| compound | space group | case | theory | result |
|---|---|---|---|---|
| α-quartz SiO$_2$ | P3$_2$21, No. 154 | F$_{O}$-Sn$_{Si}$ pair, q = 0, S = 1/2, approximately C1 symmetry | r2SCAN on HSE06 geometries | net spin on all the F atoms 0.00 electrons; net spin on all the O atoms 0.49 electrons; net spin on all the Si atoms 0.01 electrons; net spin on all the Sn atoms 0.49 electrons |
| bixbyite In$_2$O$_3$ | - | F$_{i}$, q = 0, S = 1/2, approximately C1 symmetry | PBEsol on HSE06 geometries | net spin on all the F atoms 0.10 electrons; net spin on all the In atoms -0.01 electrons; net spin on all the O atoms 0.91 electrons |